1. CrOCl$_2$⁻(g) → CrCl$_2$⁻(g) + O(g): ωB97M-V//ωB97X-D3(BJ) (remark: not checked against measurements; unsure, as CCSD(T) disagrees) dissociation energy at 0 K 4.90 eV
2. a-GaZnO (Ga:Zn = 1:5), Zn atom (neighbours O at 1.97, 1.98, 1.99 and 2.00 Å; nearest metal Zn at 2.74 Å; 4.61 Å from the defect) at an O vacancy (charge +1; the missing O was bonded to 1 Ga and 2 Zn; nearest metals Ga at 1.8 Å, Zn at 1.9 Å, Zn at 2.0 Å, Zn at 3.2 Å and Ga at 3.2 Å): r2SCAN meta-GGA (remark: a learned potential made the glass; this form is never the stable one in HSE06) s-orbital spin population in the atom's PAW sphere 0.002 electrons, p spin population ρ$_p$ inside the atom's PAW sphere 0.003 electrons, d spin density integrated over the atom's PAW sphere 0.003 electrons
3. half-Heusler MgPtSb (F-43m): r2SCAN meta-GGA (remark: not checked against measurements) ρλ at constant λ 11.5 ×10⁻¹⁶ Ω m²
4. ZnO (P63mc) with Lu on 2.78% of the Zn sites (1.2×10²¹ cm⁻³), periodic array of neutral dopants, at the undoped r2SCAN lattice, no spin-orbit coupling: r2SCAN meta-GGA (remark: not checked against measurements) E$_F$ relative to the CB edge (undoped host, rigid bands, equal number of added electrons) 1.216 eV, DOS at the Fermi level in the rigid-band approximation (undoped host, same electron density) 2e+21 per eV per cm³
5. Al-doped Σ5 (210)[001] symmetric tilt grain boundary in bcc Mo, GB solute coverage = 1.13 atoms nm⁻²: r2SCAN meta-GGA (remark: this method missed its lab check) solute segregation energy from its most stable site in bulk Mo to the most favourable segregation site (negative for exothermic segregation) -0.27 eV
6. electron-attachment-induced cleavage of vapor-phase TiF$_4$(OH$_2$) into neutral TiF$_3$(OH$_2$) and the atomic fluorine anion: ωB97M-V//ωB97X-D3(BJ) (remark: not checked against measurements) thermochemical threshold at 0 K 1.98 eV
7. polar orthorhombic Hf$_{0.5}$Zr$_{0.5}$O$_2$ whose cation sites are 3.12% Y and 3.12% Sc, with 1.56% of the O sites vacant to compensate, no applied stress, random alloy modelled by one Hf$_{15}$Zr$_{15}$YScO$_{63}$ SQS, single-domain, axis convention: 1 the longest axis, 3 parallel to P on the fluorite-referenced branch: DFT (PBEsol) (remark: not checked against measurements) C44 80 GPa, C55 80 GPa, C66 114 GPa
8. amorphous oxide with a metal composition of In:Ga:Zn = 1:3:2, O atom (bonded to 2 Ga and 1 Zn; 3.44 Å from the defect) at interstitial H (charge -1; as a hydroxyl; nearest metals Ga at 2.3 Å, Zn at 2.5 Å, Ga at 2.8 Å, Zn at 2.8 Å and Ga at 2.9 Å): LAK on r2SCAN geometries (remark: such values missed their lab check; a learned potential made the glass; metals trap two of the electrons, and in HSE06 such forms are almost never as stable as charge +1) ¹⁷O quadrupole coupling constant (C_Q) 5.24 MHz
9. a free-standing (011) film of 8 cation layers cut from polar orthorhombic (Pca21) HfO2, polar axis c, with 3 HF taken up on each face per 37 Å² cell: r2SCAN+rVV10 (remark: not checked against measurements) average bond distance in metal layer 7 counting from the positively polarised surface 2.122 Å, average bond distance in metal layer 8 counting from the positively polarised surface 2.083 Å
10. aqueous oxidation of the Si-H bond of SiH-H on an edge of a ten-atom cage cut from silicon and capped with H, as on a (100) face (a cluster model of silicon) by peracetic acid, explicit solvation by 3 extra waters, 1 molar etchant, oxidation in more than one elementary step: PBE0-D3(BJ)/SMD//B3LYP-D4 (remark: this method missed its lab check; in ωB97M-V/SMD it lies below a neighboring minimum, so is no barrier from that side) Gibbs energy change at 25 °C on going from the separated reactants to transition state 1 (Si-O formation accompanied by 2 H transfers) 83.8 kJ mol⁻¹
11. gas-phase reaction SnH$_3$(SH)⁻ → SnH$_3$ + SH⁻: ωB97M-V//ωB97X-D3(BJ) (remark: not checked against measurements) dissociation energy at 0 K 1.11 eV
12. low-quartz SiO$_2$ (0001) surface covered with geminal silanols at 9.7 OH groups per nm², etch step (*O)SiF3 + PF5(g) → *OPF4 + SiF4(g) (PF5 breaking the last Si-O back bond; once the site has reacted with 1 HF), 1.44 nm² slab model: HSE06-D3(BJ)//r2SCAN+rVV10 with a ωB97M-V cluster correction (remark: r2SCAN+rVV10 missed its lab check on barriers; includes a rearrangement after desorption; the saddle covers only part of the step) effective activation energy E$_a$,eff (largest rise from any state to any subsequent state, desorption included) 3.07 eV
13. a shorted capacitor of tetragonal (P4mm) BaTiO3 (001) between SrO-ended SrRuO3(001) electrodes, 17 cation planes thick, ending in TiO2, at -1% biaxial strain, cubic perovskite SrRuO3 strained to fit the film, abrupt single-domain model: spin-polarized r2SCAN+rVV10 on geometries relaxed without spin (remark: the same calculation in HSE06 missed its lab check; sensitive to spin; a band edge is near the Fermi level in r2SCAN+rVV10, so carriers may spill into the film) electron Schottky barrier height with polarization pointing away from the interface 1.10 eV, electron barrier Φ$_e$ at the interface with positive bound polarization charge 0.17 eV, E$_F$ − E$_V$ at the interface that the polarisation points away from 1.13 eV, p-type SBH (polarization into the interface) 2.07 eV
14. appearance of Br⁺ from gaseous NbBr$_4$ under electron impact (co-products: NbBr$_3$ + 2 e⁻): r2SCAN-D4//ωB97X-D3(BJ) (remark: not checked against measurements) thermochemical threshold at 0 K 15.46 eV
15. NH$_3$* + Cl* -> NH$_2$* + HCl* step on the Si-terminated TaSi$_2$(10$\bar{1}$2) slab: harmonic transition-state theory on rev-vdW-DF2 (remark: this method missed its lab check on barriers) log10 of the forward rate constant in s⁻¹ at 200 °C, per site at unit coverages 1.1, log10 of the forward rate constant in s⁻¹ at 300 °C, per site at unit coverages 3.3, log10 of the forward rate constant in s⁻¹ at 400 °C, per site at unit coverages 4.8, log10 of the reverse rate constant in s⁻¹ at 300 °C, per site at unit coverages 7.7
16. loss of one H atom from adsorbed H$_2$O to the surface, forming OH* and H*, on Al-terminated RuAl(100): harmonic transition-state theory on optB88-vdW//rev-vdW-DF2 (remark: the same calculation in rev-vdW-DF2 missed its lab check on barriers) 200 °C forward rate constant, log10(k/s⁻¹) 9.8, 300 °C forward rate constant, log10(k/s⁻¹) 10.3, 400 °C forward rate constant, log10(k/s⁻¹) 10.6, log10 of the reverse rate constant in s⁻¹ at 300 °C, per site at unit coverages 0.2, log10 γ at 300 °C, γ = reaction probability per gas-surface collision -0.4
17. the gas-phase reaction SnFCl3 → SnFCl2 + Cl: a collision-limit estimate on PBE0-D3(BJ) (remark: not checked against measurements) log10(k∞,max/s⁻¹) at 200 °C -20.3, log10(k∞,max/s⁻¹) at 300 °C -13.7, log10(k∞,max/s⁻¹) at 400 °C -9.1
18. adsorbed Al(C$_2$H$_5$)F on Al-terminated Al$_3$Ta(110): rev-vdW-DF2 (remark: this method missed its lab check) formation energy (reference phases: Al(s), CH$_4$(g), HF(g), H$_2$(g)) -1.00 eV
19. t-ZrO$_2$ (001) slab in vacuum (P42/nmc, 3 cation layers), indices in the a, b, c = 3.6, 3.6, 5.2 Å setting, adsorbate-free: r2SCAN+rVV10 (remark: the same calculation in HSE06 missed its lab check; the k-mesh can miss a band edge) bulk-referenced ionization potential (average of the two surfaces) 7.89 eV
20. unsupported (001) thin film of I41/amd anatase TiO$_2$ with a thickness of 6 metal-atom layers, cell: 2×2, cell area: 57 Å², H$_2$O uptake: 1 per face per cell: r2SCAN+rVV10 (remark: not checked against measurements) effective co-ordination number of cation layer 1, counting inwards from each face and averaging the two 4.4, effective co-ordination number of cation layer 2, counting inwards from each face and averaging the two 6.0, effective co-ordination number of cation layer 3, counting inwards from each face and averaging the two 6.0
21. germanium vacancy close to the interface between SiO$_2$ and Si$_{0.75}$Ge$_{0.25}$(001) strained to the Si lattice constant, 2.1 Å from interface 1 on the Si$_{0.75}$Ge$_{0.25}$ side, at a site with 1 Ge and 3 Si nearest neighbours: HSE06 hybrid DFT (remark: one site in one model; the defect moves or rebonds away from this site) M$_{tot}$ (spin) for charge state 0 0.00 μ_B, shortest distance between Si atoms on opposite sides of the vacancy, charge state 0 2.39 Å
22. zircon-type ZrSiO$_4$, vacancy-H pair ($\mathrm{V_{O}}$–$\mathrm{H_{i}}$), charge -1, C1 symmetry, local vibrational mode: the highest of 2: r2SCAN meta-GGA mode kinetic energy fraction on the defect H 0.97, angle between the c axis and the displacement of the defect H atom 77 degrees
23. gas-phase dissociative ionization e⁻ + S(OH)(OiPr) → S(OiPr)⁺ + OH + 2 e⁻: r2SCAN-D4//ωB97X-D3(BJ) (remark: not checked against measurements) thermochemical threshold at 0 K 11.22 eV
24. Si(100)-2×1 surface saturated with H–Si–Si–OH dimers, all oriented the same way within a row, C atom (in a molecule with no bond to the surface; bonded to 2 C and N) of intact adsorbed aniline, surface coverage 0.85 nm⁻²: HSE06 ΔSCF on r2SCAN+rVV10 geometries (remark: not checked against measurements) C 1s core-level shift relative to C bonded to N and 2 C in gas-phase aniline -0.87 eV